DFT results

At the r2SCAN level, the Li-Cu pair (Li$_\text{i}$–Cu$_\text{Zn}$) in wurtzite ZnO (P6$_3$mc, No. 186) (q = +1, point group C1) shows a length of the shortest Li–O bond at the defect center of 1.876 Å and a net spin magnetic moment of 1 μ_B.